{"formula": "AlN/GaN heterojunction at +0% strain with NbN as the gate, a 7 ML barrier and In in atomic plane 4 of the channel", "xc": "PBE", "remark": "planes in order from the GaN", "sheet density [10¹²/cm²]": 20.3, "avg. barrier height [eV]": 1.61, "minimum nitride-plane buckling [Å]": 0.58, "2DEG depth z_2DEG [Å]": 7.91, "sub-band splitting [eV]": 0.997}
{"formula": "NbC on nitride planes Al·Al·Al·Al·Al·Al·Al·Al·Al·Al·Al on GaN at +0% strain, In in channel plane 2", "xc": "LDA", "remark": "planes in order from the GaN", "sheet density [10¹²/cm²]": 21.1, "avg. barrier height [eV]": 2.13, "minimum nitride-plane buckling [Å]": 0.55, "2DEG depth z_2DEG [Å]": 3.46, "sub-band splitting [eV]": 0.838}
{"formula": "TiN on GaN with an interlayer of ten aluminum nitride planes followed by two gallium nitride planes (strain −1%, indium in plane no. 4 of the channel)", "xc": "PBE", "remark": "planes in order from the GaN", "sheet density [10¹²/cm²]": 22.6, "avg. barrier height [eV]": 1.79, "minimum nitride-plane buckling [Å]": 0.59, "2DEG depth z_2DEG [Å]": 8.00, "sub-band splitting [eV]": 1.08}
{"formula": "Zr on nitride planes Al·Al·Al·Al·Al·Al·Al·Al·Al·Ga on GaN at +0.5% strain, In in channel plane 4", "xc": "PBE", "remark": "planes in order from the GaN", "sheet density [10¹²/cm²]": 27.3, "avg. barrier height [eV]": 1.59, "minimum nitride-plane buckling [Å]": 0.57, "2DEG depth z_2DEG [Å]": 7.78, "sub-band splitting [eV]": 0.964}
{"formula": "TiC/AlN/GaN structure under −1% strain with a 13-monolayer AlN barrier and In in channel plane 2", "xc": "PBE", "remark": "planes in order from the GaN", "sheet density [10¹²/cm²]": 16.5, "minimum nitride-plane buckling [Å]": 0.59, "2DEG depth z_2DEG [Å]": 3.82, "sub-band splitting [eV]": 0.903}
{"formula": "Hf on nitride planes Al·Al·Al·Ga·Al·Al·Ga·Al·Al on GaN at −1% strain", "xc": "PBE", "remark": "planes in order from the GaN", "sheet density [10¹²/cm²]": 11.8, "avg. barrier height [eV]": 1.20, "minimum nitride-plane buckling [Å]": 0.59, "2DEG depth z_2DEG [Å]": 13.6, "sub-band splitting [eV]": 0.327}